Calculated properties

With hybrid DFT (HSE06), we obtain for an oxygen monovacancy (V_O) in monoclinic HfO2 (on the O site with 4 Hf neighbours at a mean 2.20 Å, net spin 1 μB at charge +1 and 0 μB at charge 0, in a metastable form at charge +1) a ΔQ (+1/0) of 2.93 amu^½ Å and a ΔR_max between charge states +1 and 0 of 0.10 angstrom.